Calculated properties

At the r2SCAN+rVV10 level, the reaction Hf* + 4 F* + 3 HI(g) → Hf vacancy + HfFI3(g) + 3 HF(g) at a top Hf atom (originally bonded to 6 F) on amorphous HfOF2 (1.39 nm² cell) (remark: this method missed its lab check on which materials etch; one site of one small amorphous model) shows an overall reaction energy per atom removed of 3.93 eV.